Simulation summary

Compound & Space group & Functional & Elastic constant (C44) [GPa] & Elastic constant (C55) [GPa] & Elastic constant (C66) [GPa] & Elastic constant (C15) [GPa] & Elastic constant (C25) [GPa] & Elastic constant (C35) [GPa] \\
\hline
ZnIr$_{2}$Ca$_{2}$Ge$_{3}$ & Cm & r2SCAN & 64.4 & 40.1 & 28.5 & -3.2 & 1.7 & 2.4 \\